DFT results

When a T-phase (P42/nmc) Hf0.5Zr0.5O2 (110) film with 6 layers of metal ions and vacuum on both sides (indexed on a 3.6 × 3.6 × 5.2 Å cell, Hf and Zr in alternate planes, with 1 × (3 O replaced by 2 N) on each face per 26 Å² cell) is calculated with one-shot HSE06 on r²SCAN+rVV10 orbitals and geometries (remark: not checked against measurements; it may have no barrier to the lower form; only metastable; the k-mesh can miss a band edge), the electron affinity χ referenced to the bulk CBM on the side with the higher vacuum level is 3.06 eV and the depth of the bulk conduction band minimum below vacuum on the lower-vacuum-level side is 1.43 eV.